{"compound": "TiO2 in the rutile structure with Al on 2 of the Ti sites and 1 O site left vacant in 8 formula units", "system": "energetically most favorable arrangement found, stress-free monoclinic cell (Cm), referred to ideal rutile axes with a ≤ b", "method": "PBEsol on r²SCAN+rVV10 geometries", "remark": "not checked against measurements; a lower form of the rutile cell exists", "site-averaged aa component of the Al Born effective charge tensor [e]": 3.45, "average Born effective charge of Al along the b axis [e]": 3.45, "mean Born effective charge Z*cc of Al [e]": 3.51, "site-averaged aa component of the Ti Born effective charge tensor [e]": 5.19, "average Born effective charge of Ti along the b axis [e]": 5.19, "mean Born effective charge Z*cc of Ti [e]": 6.38}
{"compound": "a (111) superlattice of perovskite SrTiO3 and LaAlO3", "system": "1 and 1 cation planes in turn, stress-free, space group I-4, pseudocubic axes a ≤ b ≤ c", "method": "PBEsol on r²SCAN+rVV10 geometries", "remark": "not checked against measurements; its symmetry isn't settled", "site-averaged aa component of the Al Born effective charge tensor [e]": 3.81, "average Born effective charge of Al along the b axis [e]": 3.81, "mean Born effective charge Z*cc of Al [e]": 3.84, "site-averaged aa component of the Ti Born effective charge tensor [e]": 5.36, "average Born effective charge of Ti along the b axis [e]": 5.36, "mean Born effective charge Z*cc of Ti [e]": 5.37}
{"compound": "TiO2 in the rutile structure with Al on 2 of the Ti sites and 1 O site left vacant in 8 formula units", "system": "most stable structure found, P1 symmetry, (110) film epitaxially constrained to SnO2, axes referred to ideal rutile with a ≤ b", "method": "PBEsol on r²SCAN+rVV10 geometries", "remark": "not checked against measurements", "site-averaged aa component of the Al Born effective charge tensor [e]": 3.22, "average Born effective charge of Al along the b axis [e]": 3.41, "mean Born effective charge Z*cc of Al [e]": 3.65, "site-averaged aa component of the Ti Born effective charge tensor [e]": 4.74, "average Born effective charge of Ti along the b axis [e]": 5.07, "mean Born effective charge Z*cc of Ti [e]": 5.53}
{"compound": "BaTiO3 (perovskite, 8 f.u. cell, 1 Al in place of Ti, 1 F in place of O)", "system": "stress-free monoclinic Cm phase, most stable ordering found, pseudocubic frame with a ≤ b ≤ c", "method": "PBEsol on r²SCAN+rVV10 geometries", "remark": "not checked against measurements", "site-averaged aa component of the Al Born effective charge tensor [e]": 4.25, "average Born effective charge of Al along the b axis [e]": 4.25, "mean Born effective charge Z*cc of Al [e]": 3.48, "site-averaged aa component of the O Born effective charge tensor [e]": -3.06, "average Born effective charge of O along the b axis [e]": -3.06, "mean Born effective charge Z*cc of O [e]": -2.74}